Crystal & Space group & System & Functional & Result \\
\hline
NbAuAl & P-6m2, hexagonal & Ge$_\text{Al}$, 1-in-12 replacement & DFT-r2SCAN & density of states within about 0.4 eV of the Fermi level 0.590 states/eV per atom \\
(010)-oriented Sr$_{2}$Sc$_{2}$O$_{5}$ surface & C2/m, monoclinic & 8.2 Å slab & DFT-r2SCAN & ionization potential 4.4 eV \\